According to optB88-vdW//r2SCAN+rVV10, the reaction [C5H9O2]* + Hf(NMe2)4 → NMe2* + [C5H9O2]Hf(NMe2)3 (Hf(NMe2)4 = tetrakis(dimethylamido)hafnium) at a full inhibitor layer of pivalic acid (bound by tBuCOOH + OH* → C5H9O2* + H2O; 2.8 per nm²), less one molecule per cell, on amorphous SiO2 with 4.1 OH per nm² (1.45 nm² cell) (remark: not checked against measurements; an unconfirmed saddle; one patch of a glass that a learned potential made; the slab has a lower form) has a transition-state energy (relative to the separated reactants) of 0.05 eV and an activation barrier (from the adsorbed state) of 1.37 eV.